DFT results

1. ordered Hf₀.₅Zr₀.₅O₂ (Pc), W_{Hf}-V_{Zr}, polar orthorhombic phase, Hf and Zr in alternate (001) planes, charge -3, spin 1/2, about C1 symmetry, nucleus: O with 1 W at 1.94 Å, 1 Zr at 2.21 Å and 1 Hf at 2.24 Å, 1.94 Å from the atom with the most spin: r2SCAN on HSE06 geometries (remark: in a test radical the isotropic part was over 25% off the all-electron value) isotropic part of the ¹⁷O hyperfine tensor -5.65 MHz, ¹⁷O dipolar hyperfine coupling T (A∥ = a_iso + 2T) -8.66 MHz
2. monoclinic HfO₂ (P2₁/c), Nb_{Hf}-Fᵢ, charge -1, spin 1/2, about C1 symmetry, nucleus: O with 3 Hf at 2.16 to 2.28 Å and 1 Nb at 2.18 Å, 2.18 Å from the atom with the most spin: HSE06 isotropic part of the ¹⁷O hyperfine tensor 0.70 MHz, ¹⁷O dipolar hyperfine coupling T (A∥ = a_iso + 2T) -4.14 MHz, ¹⁷O nuclear quadrupole coupling e²Qq/h -0.98 MHz, ηQ 0.51, spin density integrated over the atom's Voronoi cell 0.035 electrons, p-orbital spin population in the atom's PAW sphere 0.010 electrons
3. monoclinic ZrO₂, F_{O}-Ga_{Zr}, charge -1, spin 1/2, on the O site with 3 Zr at a mean 2.09 Å, about C1 symmetry, nucleus: O with 3 Zr at 2.10 to 2.20 Å and 1 Ga at 2.27 Å, 2.27 Å from the atom with the most spin: r2SCAN on HSE06 geometries (remark: this charge is never the stable one; in a test radical the isotropic part was over 25% off the all-electron value) isotropic part of the ¹⁷O hyperfine tensor -82.8 MHz, ¹⁷O dipolar hyperfine coupling T (A∥ = a_iso + 2T) -6.08 MHz
4. beta-Ga₂O₃, K_{Ga}, charge +2, spin 2, on the Ga site with 4 O at a mean 1.84 Å, about C1 symmetry, nucleus: O with 2 Ga at 1.97 to 1.99 Å and 1 K at 2.23 Å, with the most spin: DD-PBE0 on HSE06 geometries (remark: a lower, rearranged state exists; the ground state is unsure) isotropic part of the ¹⁷O hyperfine tensor -12.7 MHz, ¹⁷O dipolar hyperfine coupling T (A∥ = a_iso + 2T) -33.0 MHz, ¹⁷O nuclear quadrupole coupling e²Qq/h -13.8 MHz, spin density integrated over the atom's Voronoi cell 0.862 electrons